## amorphous InGaO_x (In/Ga = 1/2), O atom (bonded to 1 In and 2 Ga; 3.80 Å from the defect) at an O vacancy (charge 0; the missing O was bonded to 1 In and 2 Ga; nearest metals Ga at 1.5 Å, In at 1.5 Å, Ga at 2.5 Å, Ga at 3.3 Å and In at 3.4 Å)
LAK on r2SCAN geometries results
remark: such values missed their lab check; a learned potential made the glass
quadrupole coupling C_Q of ¹⁷O: 6.05 MHz